crystal & symmetry & case & functional & remark & result \\
\hline
cubic nickel monoaluminide & Pm$\bar{3}$m, no. 221 & randomly placed Nb atoms on Al sites, 24% of Al sites or 11.8 defects per 100 total sites, initial magnetic moments parallel & r2SCAN on PBEsol geometries & this functional tends to overestimate metals' moments & mean absolute value of the on-site magnetic moments m$_{i}$ 0.01 μ_B; highest absolute value of the atom-resolved magnetic moments m$_{i}$ 0.65 μ_B \\
loss of one H atom from adsorbed CH$_{3}$CH$_{2}$OH to the Ir(111) surface, leaving CH$_{3}$CHOH* and H*, at a PF$_{3}$ precoverage of 2.9 per nm² & - & surface cell area 1.03 nm² & optB88-vdW//rev-vdW-DF2 & not checked against measurements & reaction energy at infinite separation of the adsorbed species -0.20 eV \\
polar orthorhombic (Pca21) HfO$_{2}$ with La on 6.25% of the cation sites and compensating vacancies on 1.56% of the O sites & - & biaxially strained (+1%) (111) film, single Hf$_{30}$La$_{2}$O$_{63}$ SQS, coherent polarization reversal by exchange of the polar and nonpolar spacer layers & HSE06 on r2SCAN+rVV10 geometries & - & computed band gap (at the transition state) 5.22 eV \\
acid hydrolysis of the Hf–O bond in the HfO$_{2}$ cluster model Hf(OH)$_{3}$-OHf(OH)$_{3}$ by aqueous H$_{3}$O⁺ & - & 6 additional explicit water molecules, 1 M etchant, hydrolysis & ωB97M-V/SMD//B3LYP-D4 & this method missed its lab check; includes the metal's uptake of water; the metal may hold too few waters; forms with a further bridge, which can be much lower, were left out & electronic energy ΔE of the prereaction complex referenced to the free reactants -247.5 kJ/mol; electronic energy change from isolated reactants to the transition state for hafnium–oxygen bond cleavage -188.4 kJ/mol; ΔE$_{elec}$ of the product complex vs. separated reactants -206.2 kJ/mol \\
pristine Mo(110) & - & N atom (bonded to H and 2 C, and to Mo of the surface) of intact adsorbed HNEtMe, areal coverage of 0.89 per square nanometer & RPBE ΔSCF on r2SCAN+rVV10 geometries & not checked against measurements & core-level N 1s binding-energy shift (relative to N bonded to H and 2 C in gaseous HNEtMe, after adding the adsorbate-free surface's work function) -0.26 eV \\
amorphous In-Ga-Zn oxide (In:Ga:Zn = 1:3:6) & - & Zn atom (bonded to 4 O; 2.95 Å from the defect) at an O vacancy holding one H (charge -1; as H on metal; the missing O was bonded to 1 In, 1 Ga and 2 Zn; nearest metals Zn at 1.6 Å, Zn at 1.8 Å, Ga at 2.2 Å, In at 2.3 Å and Zn at 2.6 Å) & DFT-r2SCAN & such values missed their lab check; a learned potential made the glass; it may ionize in a larger cell; metals trap two of the electrons, and in HSE06 such forms are almost never as stable as charge +1 & electric quadrupole interaction constant C_Q(⁶⁷Zn) 18.8 MHz; asymmetry parameter of the nuclear quadrupole interaction 0.22 \\
reaction Rh(Me-amd)(CO)2* → Rh(CO)2* + Me-amd* on Rh(111) precovered with 5.7 NH per nm² & - & 1.57 nm² cell, Me-amd: N,N'-dimethylacetamidinate & harmonic transition-state theory on optB88-vdW//rev-vdW-DF2 & the same calculation in rev-vdW-DF2 missed its lab check on clean surfaces' barriers; the barrier may be too high, as the path starts above the reactants' lowest state; may be too fast, as any rise to the separated fragments isn't counted & log10 k$_{f}$(200 °C) in s⁻¹ 7.2; log10 k$_{f}$(300 °C) in s⁻¹ 8.0; log10 k$_{f}$(400 °C) in s⁻¹ 8.6; log10 γ (reaction probability per gas-phase collision with the surface, no blocking by the layer, 300 °C) 0.0 \\
α-aluminum oxide & - & Co interstitial, q = +1, S = 2/2, n$_{def}$ = 1×10²⁰ cm⁻³, without phonon–carrier scattering, orientational average & HSE06 (partly with r2SCAN force constants) + T-matrix and Boltzmann transport & the same calculation in r2SCAN missed its lab check on dopants that give free carriers; the defect's scattering is probably a little low; leaves out scattering by the defect's spin or reorientation & lattice contribution to thermal conductivity at 300 K including boundary scattering with L$_{b}$ = 20 nm 10.5 W m⁻¹ K⁻¹; lattice contribution to thermal conductivity at 300 K including boundary scattering with L$_{b}$ = 100 nm 16.4 W m⁻¹ K⁻¹; lattice contribution to thermal conductivity at 300 K including boundary scattering with L$_{b}$ = 1000 nm 23.9 W m⁻¹ K⁻¹ \\
m-HfO$_{2}$(001) between two Ti$_{3}$AlC(001) contacts & - & O atom (bonded to 1 Si at 1.63 Å, 1 Hf at 2.04 Å and 1 Ti at 2.07 Å; bonded to the added Si; 2.0 Å into the monoclinic HfO2(001) from the electrode's outer plane) at Si on Hf's site (2.9 Å into the monoclinic HfO2(001) from the electrode's outer plane) in a stack & r2SCAN ΔSCF & atoms' shifts narrowly missed their lab check; one small model of the interface; the stack's own moments are left out; the shift's zero is unsure by a few tenths of an eV & ΔE$_{B}$(O 1s) with respect to the mean E$_{B}$ 3 to 5.5 Å from the metal in monoclinic HfO$_{2}$(001) without the defect 0.27 eV \\
the gas-phase abstraction Nb(CH3)3Cl2 + OH → Nb(CH2)(CH3)2Cl2 + H2O & - & - & PW6B95-D3(BJ)//ωB97X-D3(BJ) & the same calculation in ωB97M-V missed its lab check on transition metals' reaction enthalpies; a species has a lower, rearranged form & heat of reaction ΔH at 298 K -86.8 kJ/mol \\
NH$_{2}$/NH-terminated β-Si$_{3}$N$_{4}$(0001) (6.0 and 6.0 nm⁻², respectively) & - & reaction Al-N-H* + Si2Cl6 → Al-N-Si(SiCl3)Cl2* + HCl (next cycle's ligand exchange; following N-H* + AlMe3 → N-AlMe2* + CH4 and then N-AlMe2* + NH3 → N-AlMe(NH2)* + CH4 and then N-AlMe(NH2)* + NH3 → N-Al(NH2)2* + CH4; the grafted Al is bonded to one N and two NH2 of the surface; SiCl3 = trichlorosilyl), 1.50 nm² supercell & RPBE//r2SCAN+rVV10 & r2SCAN+rVV10 missed its lab check on barriers; a higher saddle may lie on the way & energy barrier relative to the adsorbed reactants 0.78 eV; E(TS) − E(separated reactants) 0.37 eV; backward activation energy from the adsorbed product complex 0.52 eV \\
bare Si$_{0.5}$Ge$_{0.5}$(100) in the p(2×2) buckled-dimer reconstruction & - & As atom (bonded to 3 H, and to Si of the surface) of intact adsorbed AsH3, areal coverage of 0.82 per square nanometer & PBEsol ΔSCF on r2SCAN+rVV10 geometries & its lab check passed, but had no case like this; one random arrangement of the alloy; its calibration, in a metal, may not carry over; at best metastable, as a reacted form is lower & As 3d5/2 binding energy (referenced to the vacuum level of the adsorbate-free surface, calibrated to one measured line) 48.24 eV \\
Cl-modified Cu(111) (9.1 Cl nm⁻² added to the bare surface) & - & recoil ejection of Cl from the surface, 3.021 eV Cl recoil perpendicular to and away from the surface, outermost site, 3 Cl–Cu surface bonds, cell area 0.66 nm², 0 K, one run & r2SCAN molecular dynamics & - & change in potential energy ΔU at t = 14.62 fs 0.67 eV; change in potential energy ΔU at t = 28.21 fs 1.30 eV; change in potential energy ΔU at t = 48.31 fs 1.82 eV; change in potential energy ΔU at t = 73.52 fs 2.12 eV; change in potential energy ΔU at t = 100.31 fs 2.29 eV \\
4H-SiC & P63mc & Si on C's site next to interstitial F, 4H polytype, charge 0, spin 1/2, on the hexagonal site of C, about Cs symmetry, nucleus: Si with 4 C at 1.88 to 1.89 Å, 4.84 Å from the atom with the most spin & r2SCAN on HSE06 geometries & this charge is never the stable one; the isotropic part lacks core polarization & isotropic ²⁹Si hyperfine parameter A$_{iso}$ -15.8 MHz; anisotropic part b of the silicon-29 hyperfine interaction (where A∥ = a + 2b) -2.94 MHz \\
wurtzite CdSe (P63mc) with Al on 1.39% of the Cd sites (2.4×10²⁰ cm⁻³) & - & periodic array of neutral dopants, at the undoped r2SCAN+rVV10 lattice, no spin-orbit coupling & DFT-r2SCAN & the same calculation in HSE06 missed its lab check & E$_{F}$ − E$_{V}$ 1.922 eV; increase in the optical gap ΔE$_{g}$,opt 0.893 eV; conduction-electron optical mass m$_{opt}$ 0.262 m0; plasma energy E$_{p}$ without background dielectric screening 1.13 eV \\
cubic copper(I) oxide & Pn$\bar{3}$m, no. 224 & Pd interstitial & DFT-HSE06 & a lower state may be missing; a further charge may be stable; this method missed its lab check & maximum stable charge state, q$_{max}$ 1 e; lower limit of the stable charge states -1 e \\